Simulation summary

| compound | theory | height of Sc above the clean surface's top atoms [Å] | displacement of Sc from the lattice site [Å] | distance from Sc to the nearest Si [Å] | distance from Sc to the nearest Mo [Å] | Bader charge of Sc [e] | largest displacement of a host atom [Å] |
|---|---|---|---|---|---|---|---|
| Si-terminated tetragonal MoSi₂(112) with one Mo atom 5.0 Å below the surface replaced by Sc | rev-vdW-DF2 | -5.00 | 0.05 | 2.65 | 3.17 | 1.24 | 0.14 |